[r2SCAN meta-GGA] triclinic ordered Ta1.5Nb0.5O5 (space group P1, No. 1): hole eff. mass (directional harmonic avg.) = 3.801 m_e
[DFT (PBEsol)] Al3As2PO12 (space group C2) (remark: doubtful): hole eff. mass (directional harmonic avg.) = 8.120 m_e
[GLLB-SC] tetragonal ordered BaTe0.5S0.5 (space group P4/mmm, No. 123): hole eff. mass (directional harmonic avg.) = 0.427 m_e
[PBE+D3(BJ)] monoclinic Sb4S3Te2Se (space group Pm, No. 6): hole eff. mass (directional harmonic avg.) = 0.674 m_e, ΔH_mix relative to Sb4S3Se3 (P21/m) and Sb4S3Te3 (P21/m) = 4.394 meV per atom
[DFT-LDA] monoclinic SnZr3Si4S2O14 (space group Pm, No. 6): hole eff. mass (directional harmonic avg.) = 1.366 m_e, ΔH_mix relative to Zr2Si2SO7 (Cm) and Sn2Si2SO7 (Cm) = -13.39 meV per atom
[DFT (PBE)] orthorhombic Al2Ga2SbAs3 (space group Fmm2, No. 42): hole eff. mass (directional harmonic avg.) = 0.111 m_e, ΔH_mix relative to GaAlSb2 (P-4m2) and GaAlAs2 (P-4m2) = 17.96 meV per atom
[PBE+D3(BJ)] Bi2Sb2SeTe5 (space group Pm) (remark: doubtful: the gap is so narrow that the bands may be inverted): hole eff. mass (directional harmonic avg.) = 0.066 m_e
[DFT (PBE)] Sc2GaAl3N6 (space group Cm): hole eff. mass (directional harmonic avg.) = 4.157 m_e
[r2SCAN meta-GGA] monoclinic Ga2In3AlP2Sb4 (space group C2, No. 5) (remark: doubtful: the gap is so narrow that the bands may be inverted): hole eff. mass (directional harmonic avg.) = 0.083 m_e
[AM05] TlPbI3 (space group Cmcm): hole eff. mass (directional harmonic avg.) = 0.634 m_e
[rev-vdW-DF2] CdI2-type GeI2 (space group P-3m1) (remark: doubtful): hole eff. mass (directional harmonic avg.) = 0.800 m_e
[PBE+D3(BJ)] GeAsSe (space group Pnna), sheet, 1 layer (remark: doubtful): hole eff. mass (directional harmonic avg.) = 2.661 m_e